Simulation summary

According to ωB97M-V//ωB97X-D3(BJ), anion dissociation (RuH2Cl⁻ → RuHCl + H⁻, gas phase) (remark: not checked against measurements; a ground state's spin is unsure) has a dissociation energy D_0 of 4.19 eV. According to ωB97M-V//ωB97X-D3(BJ), Co(PF3)3⁻(g) → Co(PF3)2(g) + PF3⁻(g) (remark: not checked against measurements; the double hybrid and the other functionals disagree) has a dissociation energy D_0 of 3.97 eV. At the ωB97M-V//ωB97X-D3(BJ) level, the gas-phase dissociation GeCl4(NHMe2)⁺ (in loosely held pieces) → GeCl3(NHMe2) + Cl⁺ (remark: not checked against measurements) shows a dissociation energy D_0 of 8.10 eV. At the ωB97M-V//ωB97X-D3(BJ) level, VOF3⁻(g) → VF3⁻(g) + O(g) (remark: not checked against measurements; unsure, as CCSD(T) disagrees) shows a dissociation energy D_0 of 6.34 eV. At the ωB97M-V//ωB97X-D3(BJ) level, the gas-phase dissociation AlCl2(NHtBu)⁺ → AlCl2 + NHtBu⁺ (rearranged) (remark: not checked against measurements) shows a dissociation energy D_0 of 0.64 eV. According to ωB97M-V//ωB97X-D3(BJ), the gas-phase dissociation TeMe(NHMe)⁻ → Te(NHMe) + CH3⁻ (remark: not checked against measurements; the ion is at best metastable) has a dissociation energy D_0 of 2.06 eV. According to ωB97M-V//ωB97X-D3(BJ), gas-phase cleavage of the parent ion WOBr3⁺ into the fragment ion WOBr2⁺ and atomic Br (remark: not checked against measurements) has a dissociation energy D_0 of 3.71 eV. According to ωB97M-V//ωB97X-D3(BJ), the gas-phase dissociation PMe2(NCO)⁻ (in loosely held pieces) → PMe(NCO) + CH3⁻ (remark: not checked against measurements; the ion is at best metastable; a dipole-bound anion wouldn't show in this basis) has a dissociation energy D_0 of 3.01 eV. At the ωB97M-V//ωB97X-D3(BJ) level, the gas-phase dissociation HfEtCl2⁻ → HfEtCl⁻ + Cl (remark: not checked against measurements) shows a dissociation energy D_0 of 5.46 eV. At the ωB97M-V//ωB97X-D3(BJ) level, Si(NH2)3⁻(g) → Si(NH2)2(g) + NH2⁻(g) (remark: not checked against measurements) shows a dissociation energy D_0 of 2.41 eV. At the ωB97M-V//ωB97X-D3(BJ) level, the gas-phase dissociation Si2Me6⁺ → SiMe2(SiMe3) + CH3⁺ (remark: not checked against measurements) shows a dissociation energy D_0 of 5.76 eV. At the ωB97M-V//ωB97X-D3(BJ) level, the gas-phase dissociation ZnEt2(NCMe)⁻ → ZnEt(NCMe)⁻ (as loosely held pieces) + C2H5 (NCMe: acetonitrile) (remark: not checked against measurements; the ion is at best metastable; a dipole-bound anion wouldn't show in this basis) shows a dissociation energy D_0 of 1.74 eV. According to ωB97M-V//ωB97X-D3(BJ), the gas-phase dissociation ZrCl2(OiPr)⁺ → ZrCl2⁺ + OiPr (remark: not checked against measurements) has a dissociation energy D_0 of 5.53 eV. According to ωB97M-V//ωB97X-D3(BJ), the gas-phase reaction SO(OH)2⁻ (weakly bound complex) → SO2(OH)⁻ + H (parent molecule: sulfurous acid) (remark: not checked against measurements) has a dissociation energy D_0 of 2.39 eV. At the ωB97M-V//ωB97X-D3(BJ) level, anion dissociation (SbO(OH)2⁻ → Sb(OH)2 + O⁻, gas phase) (remark: not checked against measurements) shows a dissociation energy D_0 of 5.10 eV. According to ωB97M-V//ωB97X-D3(BJ), the gas-phase dissociation InH2(SMe)⁺ → InH(SMe)⁺ + H (remark: not checked against measurements) has a dissociation energy D_0 of 1.23 eV.